formula	symmetry	method	result	experiment
cubic cesium aluminate (CsAlO2)	Fd-3m	r2SCAN	density ρ 4.75 g/cm³; signed distance to the hull of all other phases (positive above) -162 meV atom⁻¹; cohesion energy 5.26 eV per atom	-
trigonal La2Yb	P-3m1	r2SCAN	density ρ 6.68 g/cm³; cohesion energy 3.29 eV per atom; DOS(E_F) 1.31 per eV per atom	-
LaRu2As2	I4/mmm	r2SCAN	density ρ 8.54 g/cm³; signed distance to the hull of all other phases (positive above) 8 meV atom⁻¹; cohesion energy 5.32 eV per atom; DOS(E_F) 0.47 per eV per atom	-
CrB-type SrSi	Cmcm	r2SCAN	density ρ 3.47 g/cm³; DOS(E_F) 0.28 per eV per atom	density = 3.39 g/cm³ (CrB type (CaSi isotype), single crystal)
triclinic Hg3Ta2O2F8	P1	r2SCAN+rVV10	density ρ 7.82 g/cm³; cohesion energy 4.76 eV per atom	-
Ba5Cu42P10	P4/mmm	r2SCAN	density ρ 7.16 g/cm³; signed distance to the hull of all other phases (positive above) 35 meV atom⁻¹; cohesion energy 3.91 eV per atom; DOS(E_F) 0.39 per eV per atom	-
orthorhombic PdAu2	Cmcm	r2SCAN	density ρ 16.69 g/cm³; signed distance to the hull of all other phases (positive above) -3 meV atom⁻¹; cohesion energy 3.75 eV per atom; DOS(E_F) 0.29 per eV per atom	-
GeH	P63mc	r2SCAN+D4	density ρ 3.55 g/cm³	-